We ran r²SCAN on Mg2Pt9In in #123 and found that its density of electronic states at εF is 0.80 per eV per atom.